DFT results

formula & case & method & remark & quadrupole coupling C_Q of ¹⁷O [MHz] & field-gradient asymmetry η \\
\hline
amorphous InGaZnO₄ (a-InGaZnO₄) & O atom (neighbours Zn at 1.89 Å (which has 4 O), Ga at 1.97 Å (4 O), In at 2.37 Å (6 O), In at 2.37 Å (6 O); 1.89 Å from the defect) at an O vacancy (charge 0; the missing O was bonded to 1 In and 2 Ga; nearest metals Ga at 1.6 Å, Ga at 1.8 Å, In at 2.3 Å, Zn at 2.9 Å and Zn at 3.0 Å) & r2SCAN & such values missed their lab check; a learned potential made the glass & -2.27 & 0.77 \\